Compound; Method; Remark; Result
film of cubic Ta3Al2C(100) on tetragonal SnO2(100), fit 2; r2SCAN+rVV10; this method failed a lab check: work of separation; W_sep 3.31 J/m^2
film of cubic TiRe(100) on cubic TiN(100); r2SCAN+rVV10; -; "W_sep 5.99 J/m^2; shortest film–substrate distance 2.06 Å; Φ(film) − Φ(substrate) 1.65 eV"